Simulation summary

TaNb6WC4 (P3m1), at 8 GPa by MS0 -> electronic density of states near the Fermi level (within about 0.4 eV) 0.386 states/eV per atom
MnZnAsO (P4/nmm), moments aligned in the same direction by PBEsol -> a-axis length 3.898 angstrom, cell parameter along the c axis 9.076 angstrom, ρ_calc 5.086 g/cc, average nearest-neighbor distance 2.249 angstrom
Ti3W3Al2C4 (P3m1), +0.8% uniaxial strain along [0001] by r2SCAN -> electronic density of states near the Fermi level (within about 0.4 eV) 0.375 states/eV per atom, elastic strain energy 0.762 meV/atom, uniaxial stress (tension positive) 2.559 GPa
Hg2MgS2Se (C2) by HSE06 -> calculated band gap 1.91 eV
PdFeCl4 (palladium iron chloride) (I-4), AFM ↑↓↑↓ by HSE06 -> net spin moment 0.00 μB/atom
Si3Ge4 (C2/m), at 4 gigapascals by PET-OMat-S (machine-learned potential) -> atomic volume 21.1 Å³ per atom
intermetallic RhFe3 (Pmmn) by PBEsol (remark: doubtful) -> electronic density of states near the Fermi level (within about 0.2 eV) 1.175 states/eV per atom, near-E_F spin polarization 18.19 %, G_VRH 133.4 GPa, isotropic Young's modulus in the Voigt–Reuss–Hill (VRH) scheme 321.6 GPa, largest local spin magnetic moment μ_spin 1.641 μ_B, ν_VRH 0.205
Cs3SF (Pm-3m) by SevenNet-l3i5 (machine-learned potential) -> G_VRH 7.40 GPa, isotropic Young's modulus in the Voigt–Reuss–Hill (VRH) scheme 19.38 GPa, elastic stiffness c11 32.80 GPa, elastic stiffness c12 9.00 GPa, elastic stiffness c44 5.33 GPa, ν_VRH 0.309
La3AuN3 (lanthanum gold nitride) (P4/mmm) by MACE-MPA-0 (machine-learned potential) -> frequency of the lowest Γ-point optical mode (negative values denote imaginary frequencies) 49.95 cm^-1
ordered Zn0.2Cd0.8S0.8Se0.2 (P1) by PBEsol -> atomic volume 24.2 Å³ per atom
ordered Hg0.6Zn0.4Se (Cm) by Stillinger-Weber (force field) -> atomic volume 25.8 Å³ per atom
Sb2GaP2As (I4mm) by HSE06 -> electronic density of states near the Fermi level (within about 0.2 eV) 0.215 states/eV per atom